First-principles data

Formula; Symmetry; Functional; Mean linear thermal expansion at 300 K by PBEsol [10⁻⁶/K]; Mean linear thermal expansion from 300 to 1000 K by PBEsol [10⁻⁶/K]; Mean Grüneisen parameter at 300 K by PBEsol; Thermal pressure coefficient at 300 K by PBEsol [MPa/K]; Thermal expansion along a at 300 K by PBEsol [10⁻⁶/K]; Thermal expansion along b at 300 K by PBEsol [10⁻⁶/K]
La2Be2GeSi; P6_3mc; PBEsol, quasi-harmonic to first order; 9.0; 10.1; 1.17; 2.17; 8; 8